Simulation summary

* rearranged, fluorinated (-111) surface of monoclinic HfO2 with fluorine on it, after adsorbing 3.1 molecules of HF per square nanometer, 1.31 nm² cell: r2SCAN+rVV10 (remark: a rebuilt layer, which a real surface needn't reach) change in vacuum level on surface modification, aligned to the potential in the slab interior -0.92 eV
* baddeleyite (zirconia), Ru incorporated on the Zr sublattice, charge -3, spin 1/2, about C1 symmetry, nucleus: Zr with 7 O at 2.01 to 2.30 Å and 1 Ru at 2.79 Å, 2.79 Å from the atom with the most spin: hybrid DFT (HSE06) (remark: hardly checked against measurements for such a metal; this charge is never the stable one; the isotropic part lacks core polarization) anisotropic component (A∥ − A_iso)/2 of the ⁹¹Zr hyperfine tensor 0.71 MHz
* HfO2 (polar orthorhombic, No. 29) doped with Y on 3.12% of cation sites and H on 1.56% of anion sites, stress-free, one quasi-random Hf31YO63H cell: r2SCAN+rVV10 ⟨ε^S⟩, static relative permittivity 20.9, ε11^S (static, a = long axis) 18.5, clamped static relative permittivity along b 22.4, clamped static relative permittivity along the polar axis c 21.6
* cubic yttrium oxide, complex formed by a vacancy on the O sublattice and Ge incorporated on the Y sublattice, charge -2, spin 1/2, on the Y site with 6 O at a mean 2.28 Å, about C1 symmetry, nucleus: O with 3 Y at 2.11 to 2.19 Å, 3.3 Å from the atom with the most spin: hybrid DFT (HSE06) oxygen-17 hyperfine interaction tensor eigenvalue closest to zero -7.54 MHz, ¹⁷O principal hyperfine coupling constant (middle by magnitude) -7.62 MHz, ¹⁷O A-tensor eigenvalue of largest magnitude -15.6 MHz, core correction A1c to the ¹⁷O Fermi-contact hyperfine coupling 2.02 MHz
* alpha-alumina [R-3c], Ta incorporated on the Al sublattice, charge -1, spin 3/2, about C3 symmetry: DD-PBE0 on HSE06 geometries spin population summed over all Al atoms 0.13 electrons, spin population summed over all O atoms 0.80 electrons, spin population summed over all Ta atoms 2.06 electrons
* Si2H6(ads) → SiH3SiH2(ads) + H(ads) on Ru(0001) at a F precoverage of 11.8 nm⁻², 1.02 nm² cell: harmonic transition-state theory on rev-vdW-DF2 (remark: this method missed its lab check on clean surfaces' barriers; an adsorbed state may be short-lived; the barrier may be too high, as the path starts above the reactants' lowest state; an earlier saddle may be higher) common logarithm of the rate constant of the back reaction in s⁻¹ per site, at 300 °C and unit coverages 5.8
* amorphous Ga-Zn oxide (Ga:Zn = 1:5), O atom (bonded to 1 Ga and 2 Zn; 3.62 Å from the defect) at interstitial H (charge -1; as a hydroxyl; nearest metals Zn at 2.3 Å, Zn at 2.4 Å, Zn at 2.6 Å, Ga at 2.6 Å and Zn at 2.6 Å): DFT (r2SCAN) (remark: not checked against measurements; a learned potential made the glass; metals trap two of the electrons, and in HSE06 such forms are almost never as stable as charge +1; includes a lasting rearrangement of the glass; without the cell's charged background, about 0.2 eV higher per unit of positive charge; with the core hole its sign may differ) O 1s binding energy shift without final-state effects, relative to the O average in the defect-free film -0.18 eV, initial-state ΔBE(O 1s) vs. the same atom without the defect -0.11 eV
* hydroxylated (0001) face of La2O3 in the hexagonal phase with an areal density of 10.0 OH per nm², band of the symmetric La-O stretch of OH bonded to Hf and two La (mixed with the skeletal bend at Hf bonded to three Cl and three O; one mode per cell) at the reacting site before the step O-HfCl3* + H2O → O-HfCl2(OH)* + HCl (earlier: HfCl4 binds at O-H and loses Cl as HCl), 1.2 nm² cell: r2SCAN+rVV10 (remark: not checked against measurements; one of several forms of this termination; less sure, as it couples to atoms that were held) per-cell infrared absorption intensity for light polarized normal to the surface 7.4 km/mol
* rhombohedral LaAlO3 [R-3c], Sr on La's site, charge -1: DFT (r2SCAN) (remark: such values missed their lab check, which had only other elements) initial-state Al 2p core-level binding-energy shift relative to the perfect crystal, averaged over 4 atoms 3.3 Å from the defect center -0.10 eV
* α-cristobalite SiO2(101) with a single-silanol density of 4.9 nm⁻², gain peak (mostly the umbrella of CH3 bonded to C; the lower in wavenumber of 2 such) in the infrared difference spectrum (after less before, reacting groups only, field normal to the surface, 20 cm-1 line width) of the step O-HfCl3* + tBuOH → O-HfCl2(OtBu)* + HCl (earlier: HfCl4 binds at O-H and loses Cl as HCl), 1.6 nm² cell: r2SCAN+rVV10 (remark: such values missed their lab check in r2SCAN+rVV10; the product may have lower forms) wave number (harmonic) 1382 1/cm
* Ir(acac)3 adsorbed on Ir(111) precovered with 15.5 Zn per nm², 1.61 nm² cell, acac: acetylacetonate: optB88-vdW//rev-vdW-DF2 (remark: the same calculation in rev-vdW-DF2 missed its lab check on clean surfaces) surface binding energy of the adsorbate, Eb (negative if bound) -0.71 eV
* niobium [Im-3m], Ta-O pair (Ta on Nb's site and interstitial O), 108-site supercell, 2.24 Å apart, sharing 4 host neighbours, O beside 5 Nb: DFT (r2SCAN) excess relaxation volume of the pair over the two separated defects combined -0.2 Å³, maximum host-atom displacement 0.41 Å, QTAIM atomic charge q(Ta) 0.07 e, d_min(Ta-Nb) 2.88 Å, offset Δr(Ta) from the lattice site 0.08 Å, QTAIM atomic charge q(O) -1.38 e